Simulation summary

When Cu on Zn's site next to In on Zn's site in wurtzite ZnO (P63mc) (charge +1, spin 1/2, about C1 symmetry, nucleus: Zn with 4 O at 1.94 to 2.00 Å, 3.34 Å from the atom with the most spin) is calculated with DD-PBE0 on HSE06 geometries (remark: the sign means little, as η is near 1), the ⁶⁷Zn electric quadrupole coupling e²qQ/h is 7.80 MHz.